DFT results

Q: What does r2SCAN+U give for Mg14CrVO16 (Pmmm)?
A: The mean atomic volume is 9.5 Å³ per atom.

Q: What does DFT-r2SCAN give for orthorhombic ScNiRuIn (Pmmm, #47)?
A: The Vzz at the In nucleus is -8.71 ×10²¹ V/m², the EFG asymmetry (In) is 0.33, the magnitude of e²qQ/h at the In site is 162 MHz and the highest NQR transition frequency for In is 26.8 MHz.

Task: estimate the DFT-r2SCAN result for orthorhombic YSc₃ (Pmm2, #25).
Answer: shortest Sc–Sc distance 3.31 Å and nearest-neighbour Y–Sc distance 3.37 Å

Task: estimate the DFT-r2SCAN result for monoclinic RbCuMnS₃ (P2₁/m, #11).
Answer: magnitude of e²qQ/h at the Cu site 10.3 MHz, highest NQR transition frequency for Cu 5.36 MHz, Vzz at the Mn nucleus -1.38 ×10²¹ V/m², EFG asymmetry (Mn) 0.77, magnitude of e²qQ/h at the Mn site 11.0 MHz and highest NQR transition frequency for Mn 3.03 MHz